MgIn3 (space group Pm-3m) / LAK (remark: not checked against measurements) / ballistic conductance per area (across the (001) plane): 0.792 ×10¹⁵ S/m² / ballistic conductance per area (across the (110) plane): 0.801 ×10¹⁵ S/m² / ballistic conductance per area (across the (111) plane): 0.779 ×10¹⁵ S/m² / ballistic conductance per area (mean over all planes): 0.794 ×10¹⁵ S/m²
epsilon-NiIn (space group P6/mmm) / HSE06 (remark: not checked against measurements; this method has a lower state, which isn't used) / ballistic conductance per area (across the (0001) plane): 0.913 ×10¹⁵ S/m² / ballistic conductance per area (across the (10-10) plane): 0.332 ×10¹⁵ S/m² / ballistic conductance per area (across the (11-20) plane): 0.330 ×10¹⁵ S/m² / ballistic conductance per area (across the (10-11) plane): 0.699 ×10¹⁵ S/m² / ballistic conductance per area (mean over all planes): 0.557 ×10¹⁵ S/m²